DFT results

Calculations on an O atom (neighbours Ga at 1.81 Å (which has 4 O), Ga at 1.89 Å (4 O), In at 2.15 Å (6 O)) in amorphous InGaZnO₄ generated with a cooling rate of 3 K/ps (no defects, quench #5, broadening = 1 eV, energy calibrated to expt. ZnO peak) with r2SCAN with a full core hole (remark: not checked against measurements; a learned potential made the glass) yield an O K-edge absorption cross section at the 1st of 2 peaks of 1.08 Mb and a cross section at the 2nd of 2 maxima in the O K-edge NEXAFS of 1.00 Mb.
Calculations on an O atom (neighbours Zn at 1.94 Å (which has 4 O), Zn at 1.97 Å (4 O), Zn at 2.03 Å (4 O), Zn at 2.07 Å (5 O)) in amorphous gallium-zinc oxide (1:5 Ga:Zn) (no defects, quench #4, broadening = 1 eV, energy calibrated to expt. ZnO peak) with r2SCAN with half a core hole (remark: not checked against measurements; a learned potential made the glass) yield an O K-edge absorption cross section at the 1st of 3 peaks of 1.03 Mb, a cross section at the 2nd of 3 maxima in the O K-edge NEXAFS of 1.25 Mb and an O K-edge XAS peak height (absolute cross section, 3rd of 3 peaks) of 0.51 Mb.
Calculations on an O atom (neighbours Ga at 1.85 Å (which has 4 O), Ga at 1.85 Å (4 O), Zn at 1.99 Å (5 O)) in amorphous gallium-zinc oxide (5:1 Ga:Zn) (no defects, quench #6, broadening = 1 eV, energy calibrated to expt. ZnO peak) with LAK with a full core hole on r2SCAN geometries (remark: not checked against measurements; a learned potential made the glass) yield an O K-edge absorption cross section at the 1st of 3 peaks of 1.00 Mb, a cross section at the 2nd of 3 maxima in the O K-edge NEXAFS of 0.99 Mb and an O K-edge XAS peak height (absolute cross section, 3rd of 3 peaks) of 0.43 Mb.
With r2SCAN with half a core hole, we obtain for an O atom (of a hydroxyl; neighbours In at 2.18 Å (which has 6 O), In at 2.19 Å (5 O), In at 2.32 Å (6 O); H at 0.983 Å; 0.98 Å from the defect) at interstitial H (charge +1; as a hydroxyl; nearest metals Zn at 2.3 Å, In at 2.4 Å, In at 2.4 Å, In at 2.6 Å and In at 3.7 Å) in amorphous indium-zinc oxide (5:1 In:Zn) (smeared by 1 eV, energy axis anchored to the peak position measured for ZnO) (remark: not checked against measurements; a learned potential made the glass) an O K-edge absorption cross section at the 1st of 2 peaks of 0.83 Mb and a cross section at the 2nd of 2 maxima in the O K-edge NEXAFS of 1.25 Mb.
Calculations on an O atom (neighbours Ga at 1.86 Å (which has 4 O), In at 2.02 Å (4 O), In at 2.34 Å (5 O); 1.7 Å from the defect) at an O vacancy (charge +2; the missing O was bonded to 2 In and 1 Ga; nearest metals In at 1.6 Å, Ga at 2.6 Å, In at 2.6 Å, Ga at 3.1 Å and Ga at 3.6 Å) in amorphous indium-gallium oxide (1:2 In:Ga) (smeared by 1 eV, energy axis anchored to the peak position measured for ZnO) with r2SCAN with half a core hole (remark: not checked against measurements; a learned potential made the glass; includes a lasting rearrangement of the glass) yield an O K-edge absorption cross section at the 1st of 3 peaks of 1.11 Mb, a cross section at the 2nd of 3 maxima in the O K-edge NEXAFS of 0.92 Mb and an O K-edge XAS peak height (absolute cross section, 3rd of 3 peaks) of 0.76 Mb.
Calculations on an O atom (neighbours Ga at 1.94 Å (which has 3 O), Ga at 1.94 Å (5 O), In at 2.12 Å (6 O); 3.54 Å from the defect) at an O vacancy (charge 0; the missing O was bonded to 3 Ga; nearest metals Ga at 1.9 Å, Ga at 2.2 Å, Ga at 2.4 Å, Ga at 2.6 Å and Ga at 3.9 Å) in amorphous indium-gallium oxide (1:5 In:Ga) (smeared by 1 eV, energy axis anchored to the peak position measured for ZnO) with LAK with a full core hole on r2SCAN geometries (remark: not checked against measurements; a learned potential made the glass) yield an O K-edge absorption cross section at the 1st of 3 peaks of 0.83 Mb, a cross section at the 2nd of 3 maxima in the O K-edge NEXAFS of 0.74 Mb and an O K-edge XAS peak height (absolute cross section, 3rd of 3 peaks) of 0.85 Mb.